Simulation summary

crystal & case & theory & remark & result \\
\hline
reconstructed bare β-Si$_{3}$N$_{4}$(0001) & one impact of a neutral 35 eV Ar atom, perpendicular incidence, aimed at a spot 0.1 Å from the uppermost Si, trajectory missing an Si 0.6 Å below the top by 0.10 Å and an N at the top by 1.66 Å, substrate temperature 0 K & r²SCAN molecular dynamics & one trajectory, not a mean & final kinetic energy of the remaining atoms after 285 fs 4.98 eV; ΔPE at the last time step (285 fs) 5.94 eV; heat carried away to the surrounding material via damping during the entire 285 fs simulation 22.18 eV \\
uncovered TiN(100) substrate & one impact of a neutral 25 eV Ar atom, incidence along the surface normal, lateral distance 1.08 Å to an N at the top and 1.12 Å to a Ti 0.2 Å below the top, slab temperature 0 K & r²SCAN molecular dynamics & one trajectory, not a mean & final kinetic energy of the remaining atoms after 302 fs 7.85 eV; ΔPE at the last time step (302 fs) 6.25 eV; heat carried away to the surrounding material via damping during the entire 302 fs simulation 7.56 eV \\
fluorinated monoclinic HfO2(-111), with 18.3 F per nm² & one impact of a neutral 25 eV Xe atom, incident along the normal, on a line that passes 1.14 Å from F 1.0 Å above the top and 1.30 Å from Hf 0.5 Å below the top, slab at 0 K & r²SCAN molecular dynamics & the total energy wasn't well conserved; one trajectory, not a mean & final kinetic energy of the remaining atoms after 369 fs 6.49 eV; ΔPE at the last time step (369 fs) 7.73 eV; heat carried away to the surrounding material via damping during the entire 369 fs simulation 7.27 eV \\
Si(100)-(2×1), with one Cl on each dimer atom & one impact of a neutral 75 eV Ar atom, incident along the normal, aimed at a point 0.1 Å from the highest Si atom, on a line that passes 0.75 Å from Cl 1.9 Å above the top and 0.10 Å from Si at the top, slab at 0 K & r²SCAN molecular dynamics & one trajectory, not a mean & final kinetic energy of the remaining atoms after 527 fs 12.44 eV; ΔPE at the last time step (527 fs) 25.68 eV; heat carried away to the surrounding material via damping during the entire 527 fs simulation 34.07 eV \\